[PBEsol] NiRuSi4 (space group #166), 1.5 GPa: change in volume = -0.897 %
[PBEsol] Zn3SnO4 (space group #156), 8 GPa: change in volume = -6.436 %
[PBEsol] K2Li2AsBr (space group R3m), at 2 GPa: change in volume = -10.75 %
[PBEsol] shandite-type Ni3Sn2S2 (space group R-3m), at 10 GPa: change in volume = -8.550 %
[rev-vdW-DF2] Si2CGe (space group #187), 2 GPa: change in volume = -11.04 %
[PBEsol] NiTaSi2 (space group #139), 5 GPa: change in volume = -2.369 %
[PBE] GeSb2S4 (space group I-4m2), at 1.5 GPa: change in volume = -2.435 %
[PBEsol] Mo2Zr3N5 (space group #166), 4 GPa: change in volume = -1.290 %
[PBEsol] InGa6As7 (space group R3m), at 2 GPa: change in volume = -2.792 %
[PBE] AuNaCs2Cl6 (space group #139), 3 GPa: change in volume = -15.02 %
[rev-vdW-DF2] CdSnS2 (space group #99), 1.5 GPa: change in volume = -6.283 %
[PBEsol] TaAlO4 (space group #115), 1.5 GPa: change in volume = -0.741 %
[PBEsol] Hg3AsSe4I (space group #186), 3 GPa: change in volume = -9.790 %
[PBEsol] RuFeCr2N (space group #123), 4.5 GPa: change in volume = -1.357 %
[PBEsol] AlZnScC2 (space group #115), 4 GPa: change in volume = -2.979 %
[PBE] SnGeN2 (space group #122), 3 GPa: change in volume = -3.060 %
[PBEsol] AlIn2As2Sb (space group #156), 6 GPa: change in volume = -8.697 %
[PBE] CuO (space group #131), 6 GPa: change in volume = -3.951 %
[PBEsol] Pd4SiGe (space group #187), 9 GPa: change in volume = -4.233 %
[PBEsol] AlScIn4N6 (space group #156), 5 GPa: change in volume = -3.137 %
[PBEsol] WTiN2 (space group #166), 4 GPa: change in volume = -1.136 %
[PBE] HfSn3O8 (space group P-4m2), at 4 GPa: change in volume = -2.613 %
[PBE] BiAgAuPd (space group #166), 5 GPa: change in volume = -4.403 %
[PBE] Ge5STe4 (space group #139), 4 GPa: change in volume = -6.822 %